DFT results

Ti2HfS3 (space group P-62c) was studied in HSE06, where its cell volume per atom equals 15 A^3/atom.
Within LDA, PbCo2Sc (space group Fm-3m) is found to have a lowest zone-center optical phonon frequency (negative if imaginary) of 172.6 cm-1.
ZnK2MgH6 (space group Fm-3m) was studied in r²SCAN, where its electron band mass equals 0.30 mₑ.
TaSi3Ge4 (space group Pm) was studied in HSE06 (remark: doubtful: a missing or small moment may come from starting with too little spin, or none), where its calculated band gap Eg equals 0.0 eV.
MoHfTi2C4 (space group P2/m) (lattice fixed to that of Ti2WMoC4) was studied in r²SCAN, where its avg. NN distance rNN equals 2.146 Å and its average Hf-site bond length (6 nearest neighbors) equals 2.210 Å.
Within SevenNet-l3i5 (machine-learned potential), AlCr (space group Pm-3m) (remark: not the ground state) is found to have a cell volume per atom of 13 A^3/atom.
Within LDA, GaAgSc (space group Cmcm) is found to have a density of states within about 0.4 eV of the Fermi energy of 0.703 states/eV per atom.
Within PBEsol, Ti2WTaC4 (space group Pmm2) is found to have an E_f of -0.2 eV atom⁻¹.
PbPd2Mn (space group Fm-3m) was studied in PBEsol, where its cell volume per atom equals 17 A^3/atom.
Within MACE-MPA-0 (machine-learned potential), InAgCaSi2 (space group I-4m2) is found to have a cell volume per atom of 21 A^3/atom.
RbSnH2 (space group C2) was studied in HSE06, where its electron band mass equals 0.42 mₑ.
Within r²SCAN, KAsS2 (space group P-3m1) is found to have an E_f of -0.6 eV atom⁻¹.